Q: What does DFT (PBEsol) give for the niobium molybdenum carbide Nb3Mo3C4 (P4mm, tetragonal) (-0.8% (001) biaxial strain)?
A: The N(E) within ~0.2 eV of EF is 0.481 states/eV per atom, the E(ε) − E(0) is 3.292 meV atom⁻¹ and the average of the two in-plane principal stresses (tension taken as positive) is -5.265 GPa.

Q: What does PET-OMat-S (machine-learned potential) give for the scandium aluminum indium nitride Sc3Al2InN6 (P31m, trigonal)?
A: The lowest ω_opt(Γ) (< 0 if imaginary) is 143.1 1/cm.